Simulation summary

bare TiN(100), surface Ti atom (bonded to 5 N, and to C of the adsorbate; 0.1 Å above the adsorbate-free surface's top heavy atom) beside intact adsorbed butanal, coverage 0.86 per nm²; r2SCAN ΔSCF on r2SCAN+rVV10 geometries (remark: its lab check passed, but had no case like this); core-level Ti 2p3/2 binding-energy shift (relative to the substrate's own line): 0.27 eV; initial-state part of the Ti 2p3/2 shift (relative to the substrate's own line): 0.23 eV; final-state (screening) part of the Ti 2p3/2 shift (relative to the substrate's own line): 0.04 eV